Computed values

[B2GP-PLYP-D3(BJ)//ωB97X-D3(BJ)] the gas-phase dissociative electron attachment e⁻ + GeCl2(NEt2) → GeCl(NEt2) + Cl⁻ (remark: not checked against measurements): thermodynamic energy threshold E_thr at 0 K = -1.56 eV
[ωB97M-V//ωB97X-D3(BJ)] gas-phase dissociative electron attachment e⁻ + Si(allyl)Me3 → Si(allyl)Me2 + CH3⁻ (remark: not checked against measurements): thermodynamic energy threshold E_thr at 0 K = 3.79 eV
[r2SCAN-D4//ωB97X-D3(BJ)] GeCl2(OH)⁺ + OH⁻ channel in the electron-impact ion-pair dissociation of gas-phase GeCl2(OH)2 (remark: not checked against measurements): thermodynamic energy threshold E_thr at 0 K = 10.79 eV
[ωB97M-V//ωB97X-D3(BJ)] gas-phase dissociative ionization e⁻ + LaH(NHMe)2 → LaH(NHMe) + NHMe⁺ (rearranged) + 2 e⁻ (remark: not checked against measurements): thermodynamic energy threshold E_thr at 0 K = 9.79 eV
[ωB97M-V//ωB97X-D3(BJ)] SbH(SH)⁻ formation by electron attachment to gas-phase SbH2(SH) with loss of a neutral hydrogen atom (remark: not checked against measurements): thermodynamic energy threshold E_thr at 0 K = 1.14 eV
[r2SCAN-D4//ωB97X-D3(BJ)] gas-phase dissociative electron attachment e⁻ + Ru(allyl)Cl(CO) → Ru(allyl)(CO)⁻ + Cl (remark: not checked against measurements; a ground state's spin is unsure): thermodynamic energy threshold E_thr at 0 K = 3.09 eV
[PBE0-D3(BJ)//ωB97X-D3(BJ)] the gas-phase dissociative electron attachment e⁻ + RhHCl2 → RhCl2 + H⁻ (remark: not checked against measurements; a ground state's spin is unsure): thermodynamic energy threshold E_thr at 0 K = 1.68 eV
[PBE0-D3(BJ)//ωB97X-D3(BJ)] dissociative attachment process e + In(SiCl3)Cl2 → Cl⁻ + In(SiCl3)Cl in the gas phase (remark: not checked against measurements): thermodynamic energy threshold E_thr at 0 K = 0.21 eV
[ωB97M-V//ωB97X-D3(BJ)] gas-phase dissociative ionization e⁻ + AlCl3(PMe3) → AlCl3⁺ + PMe3 + 2 e⁻ (remark: not checked against measurements): thermodynamic energy threshold E_thr at 0 K = 12.92 eV
[B2GP-PLYP-D3(BJ)//ωB97X-D3(BJ)] gas-phase dipolar dissociation e⁻ + RuI(CO)4 → RuI(CO)3⁻ + CO⁺ + e⁻ (remark: not checked against measurements): thermodynamic energy threshold E_thr at 0 K = 12.05 eV
[r2SCAN-D4//ωB97X-D3(BJ)] the gas-phase dissociative ionization e⁻ + InPhCl2 → InCl2⁺ + Ph + 2 e⁻ (remark: not checked against measurements): thermodynamic energy threshold E_thr at 0 K = 11.04 eV
[B2GP-PLYP-D3(BJ)//ωB97X-D3(BJ)] the gas-phase ion-pair formation e⁻ + ZrCp(OH)3 → ZrCp(OH)2⁺ + OH⁻ + e⁻ (remark: not checked against measurements): thermodynamic energy threshold E_thr at 0 K = 9.23 eV
[CCSD(T)//ωB97X-D3(BJ)] OsH(g) + e⁻ → Os⁻(g) + H(g) (remark: not checked against measurements): thermodynamic energy threshold E_thr at 0 K = 1.58 eV
[PBE0-D3(BJ)//ωB97X-D3(BJ)] gas-phase dissociative ionization e⁻ + WO(NMe2)2 → WO(NMe2)⁺ + NMe2 + 2 e⁻ (remark: not checked against measurements; a ground state's spin is unsure): thermodynamic energy threshold E_thr at 0 K = 11.24 eV
[PBE0-D3(BJ)//ωB97X-D3(BJ)] gas-phase AlH2⁺ production via e⁻ + AlH2(NH3) → AlH2⁺ + NH3 + 2e⁻ (remark: not checked against measurements): thermodynamic energy threshold E_thr at 0 K = 8.23 eV
[B2GP-PLYP-D3(BJ)//ωB97X-D3(BJ)] gas-phase dissociative ionization e⁻ + tBuBr → CH3CBrCH3 + CH3⁺ + 2 e⁻, parent molecule: tert-butyl bromide (remark: this method's mean absolute error is over its lab check's limit): thermodynamic energy threshold E_thr at 0 K = 13.39 eV